Within DFT (r2SCAN), interstitial oxygen close to the interface of o-Hf₀.₅Zr₀.₅O₂(100) with amorphous SiO₂ (0.8 Å into amorphous SiO₂ from interface 2, bonded to 1 O + 1 Si at charge +2 and to 1 Hf + 2 Si at charge -2) (remark: one site in one model; includes a wider rearrangement of the stack; its rebonding leaves an atom further out short of a bond; the same calculation in HSE06 missed its lab check) is found to have a position of the +2/+1 level above the valence-band top of orthorhombic Hf₀.₅Zr₀.₅O₂ of 0.51 eV. Cd-doped AlAs (F-43m, 6.8×10²⁰ cm⁻³, 3.12% of Al sites substituted) (neutral dopants in a periodic supercell, undoped r2SCAN lattice parameters, without SOC) was studied in TASK on r2SCAN geometries (remark: not checked against measurements), where its free holes per dopant equals 1. Within rev-vdW-DF2, Sb substituting for Si at the coincidence interface of tetragonal MoSi₂(110) with bilayer graphene (one solute in every 0.71 nm², 4:13 surface cells coincident, 13.9° twist, graphene lattice strained by 2.1% and 1.8%) (remark: the same calculation in r2SCAN missed its lab check; an idealized interface, with no sites tried inside the graphene) is found to have a change in work of separation per solute atom (Rice-Wang model, solute left on the graphene surface, negative for embrittlement) of 3.45 eV. Pd(111) + 3.8 O/nm² (adsorbed on the bare surface) (0.79 nm² surface cell) was studied in RPBE//r2SCAN+rVV10 (remark: its electronic state is in doubt; r2SCAN+rVV10 missed its lab check on level shifts; r2SCAN+rVV10's magnetism here may be an artefact), where its work function Φ equals 5.50 eV and its modification-induced work function change, ΔΦ equals 0.47 eV. the reaction AlCpI2* → AlI2* + (Cp)* on Al/Rh-terminated RhAl(110) was studied in harmonic transition-state theory on r2SCAN+rVV10//rev-vdW-DF2 (remark: the same calculation in rev-vdW-DF2 missed its lab check on barriers; an adsorbate's ring lies on the surface, and has nearly left its metal; the barrier may be far too high, as the path may not begin at the reactant's lowest pose; only an estimate, as no saddle converged), where its base-10 logarithm of the forward reaction rate constant in s⁻¹ at 200 °C equals 9.0, its base-10 logarithm of the forward reaction rate constant in s⁻¹ at 300 °C equals 9.6 and its base-10 logarithm of the forward reaction rate constant in s⁻¹ at 400 °C equals 10.1. Within r2SCAN+rVV10, the W(110)/w-Al₀.₆₇Sc₀.₃₃N(0001)/W(110) capacitor in short circuit (8 cation planes thick, ordered alloy with zigzag chains of the rarer cation, bcc W strained to fit the film, abrupt single-domain model, with 1/3 N removed for each outermost cation at its top interface, at the bottom electrode) (remark: this method missed its lab check; includes any change in the interface's bonding) is found to have an electron barrier change ΔΦ_n upon polarization switching (away from the electrode minus toward it) of -0.49 eV and an effective screening length λ of -0.020 angstrom. a complex of one nitrogen vacancy and 2 fluorine atoms near the interface of SiO₂ on the polar surfaces of GaN (1.3 Å into the GaN from its (0001) gallium-face interface with SiO₂ (interface 1)) was studied in DFT (r2SCAN) (remark: one site in one model; the same calculation in HSE06 missed its lab check), where its Fermi level position above the GaN VBM where the stable charge state changes between +1 and -1 equals 2.20 eV. Within HISS, a Ga dangling bond (backed by three N) with Ge in place of the Ga near the interface of SiO2 on the polar faces of Al0.25Ga0.75N (0.6 Å into the Al0.25Ga0.75N from interface 1, the metal face, (0001), of Al0.25Ga0.75N against SiO2) (remark: one site in one model; includes a wider rearrangement of the stack; the same calculation in HSE06 missed its lab check) is found to have a Fermi level position above the Al₀.₂₅Ga₀.₇₅N VBM where the stable charge state changes between +2 and +1 of 1.56 eV and a Fermi level position above the Al₀.₂₅Ga₀.₇₅N VBM where the stable charge state changes between +1 and 0 of 2.28 eV.